Calculated properties

| compound | space group | theory | result |
|---|---|---|---|
| NbCuGe | Pnma | r²SCAN | orbital-resolved DOS at EF for Nb 4d (eV⁻¹ per Nb atom) 0.21; orbital-resolved DOS at EF for Cu 3d (eV⁻¹ per Cu atom) 0.028; orbital-resolved DOS at EF for Ge 4s (eV⁻¹ per Ge atom) 0.003; orbital-resolved DOS at EF for Ge 4p (eV⁻¹ per Ge atom) 0.034 |
| thulium rhodium carbide Tm8Rh5C12 | C2/m, #12 | r²SCAN | orbital-resolved DOS at EF for Tm 5d (eV⁻¹ per Tm atom) 0.18; orbital-resolved DOS at EF for Rh 4d (eV⁻¹ per Rh atom) 0.25; orbital-resolved DOS at EF for C 2p (eV⁻¹ per C atom) 0.10 |
| intermetallic Ta2Rh3 | Fdd2, #43 | r²SCAN | orbital-resolved DOS at EF for Ta 5d (eV⁻¹ per Ta atom) 0.79; orbital-resolved DOS at EF for Rh 4d (eV⁻¹ per Rh atom) 0.43 |
| Zr2Co2Ir2ZnAl | P-4m2 | r²SCAN | orbital-resolved DOS at EF for Zr 4d (eV⁻¹ per Zr atom) 0.32; orbital-resolved DOS at EF for Co 3d (eV⁻¹ per Co atom) 0.27; orbital-resolved DOS at EF for Ir 5d (eV⁻¹ per Ir atom) 0.21; orbital-resolved DOS at EF for Zn 3d (eV⁻¹ per Zn atom) 0.009; orbital-resolved DOS at EF for Al 3p (eV⁻¹ per Al atom) 0.24 |
| platinum boride Pt6B | Fddd, #70 | r²SCAN | orbital-resolved DOS at EF for Pt 5d (eV⁻¹ per Pt atom) 1.07; orbital-resolved DOS at EF for B 2p (eV⁻¹ per B atom) 0.081 |
| intermetallic Zr2Sn | P4/nmm, #129 | r²SCAN | orbital-resolved DOS at EF for Zr 4d (eV⁻¹ per Zr atom) 0.77; orbital-resolved DOS at EF for Sn 5s (eV⁻¹ per Sn atom) 0.006; orbital-resolved DOS at EF for Sn 5p (eV⁻¹ per Sn atom) 0.13 |
| Fe2Co2NiIrAl2 | P-4m2, #115 | r²SCAN | orbital-resolved DOS at EF for Fe 3d (eV⁻¹ per Fe atom) 0.39; orbital-resolved DOS at EF for Co 3d (eV⁻¹ per Co atom) 0.19; orbital-resolved DOS at EF for Ni 3d (eV⁻¹ per Ni atom) 0.71; orbital-resolved DOS at EF for Ir 5d (eV⁻¹ per Ir atom) 0.30; orbital-resolved DOS at EF for Al 3p (eV⁻¹ per Al atom) 0.21 |
| potassium tin iodide KSn2I6 | C2/m, #12 | r2SCAN+rVV10 | orbital-resolved DOS at EF for Sn 5s (eV⁻¹ per Sn atom) 0.16; orbital-resolved DOS at EF for Sn 5p (eV⁻¹ per Sn atom) 0.078; orbital-resolved DOS at EF for I 5p (eV⁻¹ per I atom) 0.11 |